First-principles data

SnSi$_4$O$_9$ in #5 by GGA-PBEsol → static permittivity 15
RbLiTe in #129 by GGA-PBEsol → static permittivity 8
PbZrCaSrO6 in R3, -1.6% uniaxial strain along [1-100] by r²SCAN → static permittivity 21
CsTaOBrCl$_3$ in #1 by GGA-PBEsol → static permittivity 8
cubic perovskite barium zirconate, +1% [001] uniaxial strain by GGA-PBEsol → static permittivity 83; vs experiment: unstrained BaZrO3 (Pm-3m): static permittivity = 39
LiC$_2$S$_2$ in #12 by r2SCAN+D3(BJ) → static permittivity 9
B$_5$P$_2$AsBi$_2$ in #5, pressure: 20 GPa by GGA-PBEsol → static permittivity 13
wurtzite-stannite Ag$_2$ZnSiS$_4$, +2% isotropic strain within the (001) plane by r²SCAN → static permittivity 9